a-Si3N4 with 4.3 NH2/nm² and 4.3 NH/nm², reaction [CH3O3S]* + MoO2Cl2 → Cl* + [CH3O3S]MoO2Cl at a full inhibitor layer of methanesulfonic acid (bound by MeSO3H + NH2* → CH3SO3* + NH3; 3.4 per nm²), 1.16 nm² periodic slab model | rev-vdW-DF2//r2SCAN+rVV10 (remark: not checked against measurements; from a constrained structure, not a true saddle; its edge-sharing tetrahedra may be unusually reactive; one patch of a glass that a learned potential made; the slab has a lower form) | energy of the transition state with respect to the separated reactants 1.78 eV | Ea from the adsorbed state 2.36 eV
non-crystalline SiO2 with 4.1 surface OH groups per square nanometer, reaction [C2H3O2]* + MoO2Cl2 → Cl* + [C2H3O2]MoO2Cl at a full inhibitor layer of acetic acid (bound by AcOH + OH* → C2H3O2* + H2O; 3.4 per nm²), 1.45 nm² periodic slab model | optB88-vdW//r2SCAN+rVV10 (remark: not checked against measurements; a higher saddle may lie on the way; an unconfirmed saddle; one patch of a glass that a learned potential made; the slab has a lower form) | energy of the transition state with respect to the separated reactants 0.72 eV | Ea from the adsorbed state 1.53 eV
non-crystalline HfO2 with 6.7 surface OH groups per square nanometer, reaction O-H* + Hf(MeCp)2Me(OMe) → O-Hf(MeCp)2Me* + MeOH (Hf(MeCp)2Me(OMe) = methoxo(methyl)bis(methylcyclopentadienyl)hafnium) at a full inhibitor layer of acetylacetone (enol) (bound by Hacac + OH* → C5H7O2* + H2O; 3.3 per nm²), less one molecule per cell,, 1.19 nm² periodic slab model | ωB97M-V//r2SCAN+rVV10 (remark: not checked against measurements; a spectator ligand has slipped on or left its metal; one patch of a glass that a learned potential made) | energy of the transition state with respect to the separated reactants 1.38 eV | Ea from the adsorbed state 2.36 eV | change in transition-state energy on inhibition, inhibited minus uninhibited, most favourable site on each surface 2.13 eV
clean Ru(0001), reaction HfCl4 → HfCl3* + Cl* at a full inhibitor layer of trimethoxy(propyl)silane (bound by Si(nPr)(OMe)3 → SiC6H15O3* + ½ H2; 1.9 per nm²), 1.57 nm² periodic slab model | r2SCAN+rVV10 (remark: not checked against measurements; from a constrained structure, not a true saddle; the inhibitors move aside, over an unknown barrier; the top may be a constrained point on the way into the layer) | energy of the transition state with respect to the separated reactants -0.35 eV | change in transition-state energy on inhibition, inhibited minus uninhibited, most favourable site on each surface 2.46 eV
clean W(110), reaction [C2H5O]* + HfCp(NMe2)3 → NMe2* + [C2H5O]Hf(C5H5)(NMe2)2 (HfCp(NMe2)3 = (cyclopentadienyl)tris(dimethylamido)hafnium) at a full inhibitor layer of ethanol (bound by EtOH → C2H5O* + ½ H2; 6.7 per nm²), 1.48 nm² periodic slab model | r2SCAN+rVV10 (remark: not checked against measurements; an inhibitor lifts off the surface, over an unknown barrier; from a constrained structure, not a true saddle) | energy of the transition state with respect to the separated reactants 3.91 eV | Ea from the adsorbed state 4.68 eV
clean Cu(111), reaction [C4H4N]* + Hf(NMe2)4 → NMe2* + [C4H4N]Hf(NMe2)3* (Hf(NMe2)4 = tetrakis(dimethylamido)hafnium) at a full inhibitor layer of pyrrole (bound by pyrrole → C4H4N* + ½ H2; 4.0 per nm²), 1.48 nm² periodic slab model | optB88-vdW//r2SCAN+rVV10 (remark: not checked against measurements) | energy of the transition state with respect to the separated reactants 0.67 eV | Ea from the adsorbed state 1.73 eV
non-crystalline Al2O3 with 7.2 surface OH groups per square nanometer, reaction butanal → C4H7O* + H* (as an enolate), 1.11 nm² periodic slab model | ωB97M-V//r2SCAN+rVV10 (remark: r2SCAN+rVV10 missed its lab check on barriers; one patch of a glass that a learned potential made; the slab has a lower form) | energy of the transition state with respect to the separated reactants -0.05 eV